compound, space group, case, method, remark, result
In4AlP2Sb3, Imm2, +1% biaxial strain in the (001) plane, DFT (PBEsol), -, "energy relative to the unstrained cell 1.280 meV/atom; mean in-plane stress, positive in tension 0.694 GPa"
defect chalcopyrite zinc thiogallate, -, biaxially strained by +2% in the (001) plane, DFT (PBE), -, mean electron mass 0.22 m_e
orthorhombic lead zirconate, Amm2, -, DFT (PBE), without LO-TO splitting, top optical phonon 531 cm-1
monoclinic TaMo2ReS8, P2/m, pressurized to 4.5 GPa, DFT-LDA, -, volume 15.7 Å³/atom